Computed values

As2 Na1 O7 Sc1 in C2, No. 5, neutral arsenic vacancy (V_As), 33-site supercell, all Δμ = 0 relative to the elemental phases; HSE; formation energy 9.2 eV
ordered InP0.5As0.25Sb0.25 in P3m1, No. 156, zinc incorporated on the indium sublattice (Zn_In) (next to 3 P and 1 Sb), on 1 of 16 sublattice sites; GGA-PBEsol (remark: doubtful: the moment doesn't fit the electron count, so bands are partly filled on this k-mesh); net spin moment of the cell 0.628 μB; largest spin moment on one atom 0.077 μB
Br1 Cl3 W1 in Immm, No. 71; HSE; calculated band gap 1.1 eV
Ca1 Ga1 Ni2 in P6_3/mmc, No. 194, neutral nickel on the gallium site (Ni_Ga), 32-site supercell, all Δμ = 0 relative to the elemental phases; SCAN+rVV10 (remark: doubtful: it includes the strain energy of another functional's geometry); formation energy 1.6 eV
Cl2 F2 K1 Mn1 in C2/m, No. 12, neutral potassium vacancy (V_K), supercell size: 24 atoms; vdW-DF-C09 (remark: not the ground state); net spin moment of the cell 15 μB; largest spin moment on one atom 3.448 μB
ordered LiSrAs0.25P0.75 in Pm, No. 6; GGA-PBEsol (remark: doubtful); static dielectric constant 19
Au2 Bi1 Mg1(110) surface in P4/mmm, No. 123, slab thickness = 12.1 Å; PET-OMat-S (machine-learned potential); surface energy 0.5 J/m²
Ni1 Pd5(10-10) surface in R32, No. 155, slab thickness = 6.7 Å; vdW-DF2 (remark: doubtful); spin polarisation near the Fermi level -51.84 %
Sb3 Ti5(101) surface in I4/mcm, No. 140, slab thickness = 7.2 Å; HSE (remark: doubtful: it includes the strain energy of another functional's geometry); surface energy 1.1 J/m²
Rh2 Ta1(001) surface in Cmcm, No. 63, slab thickness = 7.8 Å; HSE; work function 4.6 eV
ordered CdSnAs0.5Sb1.5 in C2, No. 5; HSE; calculated gap between filled and empty levels 0.099 eV
Si2 Ta1 in P3_212, No. 153, neutral carbon interstitial defect (C_i), supercell size: 27 atoms; r²SCAN; density of states within about 0.4 eV of the Fermi level 0.268 states/eV per atom